Compound	System	Functional	Remark	E<sub>removal</sub> (easiest site found, any ligands from the surface) [eV]
half-OH, half-H terminated Ge(100)-(2×1) surface (one of each per dimer, every OH on the same side of the row) with Cl in place of 3.1 OH per nm²	removal of one surface atom as GeCl2(g), 1.28 nm² surface cell	RPBE//r2SCAN+rVV10	not checked against measurements; an upper bound	2.96